With hybrid DFT (HSE06), we obtain for Mg12Zn2AlGa [P4/mmm] a density of states within about 0.4 eV of the Fermi level of 0.313 states/eV per atom. Calculations on a (001) film of Y5Ir2 (about 7 Å thick, with Cu for the outermost Ir) with hybrid DFT (HSE06) yield a theoretical band gap of 0.0 eV.